First-principles data

When MgCu3(221) surface (Pm-3m, No. 221) is calculated with r2SCAN meta-GGA, the work function is 4.20 eV.

We ran r2SCAN meta-GGA on the (100) surface of Ga2CN (P-4m2) and found that its work function is 4.70 eV.

When the (101) surface of Pd2Ga (Pnma) is calculated with r2SCAN meta-GGA, the work function is 4.61 eV.

We ran r2SCAN meta-GGA on the (131) surface of SmNiB4 (Cmmm) (no spin) and found that its work function is 3.71 eV.

We ran r2SCAN meta-GGA on Mg2RuPtIn2(100) surface (P4_2/nnm, No. 134) and found that its work function is 3.93 eV.

We ran r2SCAN meta-GGA on NaCaLa6Al12Th8Si12O20(0001) surface (R-3m, No. 166) and found that its work function is 1.93 eV.

When CaMg2Rh(010) surface (Pnma, No. 62) is calculated with r2SCAN meta-GGA, the work function is 3.26 eV.

When the (10-10) surface of WMo6 (R-3m) is calculated with r²SCAN+D4, the work function is 4.05 eV.

We ran r²SCAN+rVV10 on the (01-12) surface of Ca3BiTe2 (P-3m1) and found that its work function is 4.22 eV.

When Hf3C(105) surface (Immm, No. 71) is calculated with r²SCAN+rVV10, the work function is 3.32 eV.

We ran GGA-PBEsol on PaSn4(101) surface (I4/m, No. 87) and found that its work function is 4.18 eV.

We ran r²SCAN+rVV10 on Na2Ca2N(0001) surface (P-3m1, No. 164) and found that its work function is 2.86 eV.

When TaFe2Ru9Ga2Al4(1-10) surface (P-1, No. 2) is calculated with r2SCAN meta-GGA, the work function is 4.50 eV.

We ran r2SCAN meta-GGA on LaRuB4(211) surface (Pbam, No. 55) and found that its work function is 3.42 eV.

We ran r2SCAN meta-GGA on the (11-23) surface of ScZr4Os5 (R-3m) and found that its work function is 3.85 eV.

When B2 rhodium aluminide(110) surface is calculated with GGA-PBEsol, the work function is 4.96 eV.

We ran r²SCAN+rVV10 on HgCd2(10-13) surface (P6_3/mmc, No. 194) and found that its work function is 4.20 eV.

We ran GGA-PBEsol on Hf2CPo(0001) surface (P6_3/mmc, No. 194) and found that its work function is 4.34 eV.

When ZrNiAl2(041) surface (Cmcm, No. 63) (no spin) is calculated with r²SCAN+rVV10, the work function is 4.10 eV.

We ran GGA-PBEsol on the (221) surface of RhPdAl2 (Fm-3m) and found that its work function is 4.54 eV.

When Cs2Au2Cd(100) surface (Immm, No. 71) is calculated with r²SCAN+rVV10, the work function is 1.83 eV.

When the (10-11) surface of ZrNb7 (R-3m) is calculated with r2SCAN meta-GGA, the work function is 3.44 eV.

When NaGa3SnP4(11-20) surface (P3m1, No. 156) is calculated with r²SCAN+rVV10, the work function is 4.64 eV.

We ran r2SCAN meta-GGA on AuZn2(110) surface (I4/mmm, No. 139) and found that its work function is 4.61 eV.